DFT results

Within r2SCAN ΔSCF, a Hf atom (bonded to 5 O at 1.95 to 2.41 Å and 1 N at 2.19 Å; 3.2 Å from the defect's centre; 2.3 Å into the monoclinic HfO2(010) from the electrode's outer plane) at an O vacancy (4.2 Å into the monoclinic HfO2(010) from the electrode's outer plane) in a stack of m-HfO2(010) with TiN(001) top and bottom electrodes (remark: atoms' shifts narrowly missed their lab check; one small model of the interface; the stack has a lower, rebuilt form; atoms move off their sites; without the defect, a final state screened by an electron from the metal, up to 1 eV under the poorly screened one; a final state screened by an electron from the metal, up to 1 eV under the poorly screened one; the frozen core made Hf's shifts 21% too large in test molecules) is found to have a core-level Hf 4f binding-energy shift (relative to the same atom without the defect) of -0.15 eV. A Hf atom (bonded to 6 O at 2.01 to 2.30 Å; 6.1 Å into the amorphous HfO2 from the interface) in a stack of amorphous HfO2 on an amorphous SiO2 substrate (structural model 2) was studied in HSE06 ΔSCF (remark: atoms' shifts narrowly missed their lab check; one small model of the interface; the frozen core made Hf's shifts 21% too large in test molecules), where its core-level Hf 4f binding-energy shift (relative to the mean line inside the amorphous HfO2) equals 0.15 eV.